- 3R-MoTe2 (R3m): r2SCAN+rVV10 and r2SCAN (remark: signs depend on the cell's orientation) piezoelectric coefficient d15 0.4 pC/N, piezoelectric coefficient d22 -6.5 pC/N, piezoelectric coefficient d31 -0.3 pC/N, piezoelectric coefficient d33 3.2 pC/N
- LuPt2B (P6222), electrons: r2SCAN + SOC (remark: The undoped crystal's own electrons and holes change the coefficient by 10 μV/K or more up to 10²⁰ per cm³ at 300 K, up to 10²¹ at 600 K and up to 10²¹ at 900 K, and the second set's often at heavier doping and lower temperature too. Those values, of which some even have their sign reversed, hang on the overlap, and on giving electrons and holes the same relaxation time. r2SCAN can close a real gap. HSE06 gives these bands no gap) thermoelectric power (TEP) at 600 K with doping of 1e+18 per cubic centimetre 5 μV/K, thermoelectric power (TEP) at 600 K with doping of 1e+19 per cubic centimetre 4 μV/K, thermoelectric power (TEP) at 600 K with doping of 1e+20 per cubic centimetre 0 μV/K, thermoelectric power (TEP) at 600 K with doping of 1e+21 per cubic centimetre -50 μV/K
- ordered Mg0.5Cd0.5S (P-4m2): r²SCAN (remark: signs depend on the cell's orientation) Pockels coefficient r51 -1.86 pm/V, Pockels coefficient r13 -1.77 pm/V
- ordered ZnSiSb0.5As1.5 (C2), at 300 K: r²SCAN κ_lat (a axis) 16 W/mK, lattice thermal conductivity along [010] 16 W/mK, lattice thermal conductivity along the c axis 17 W/mK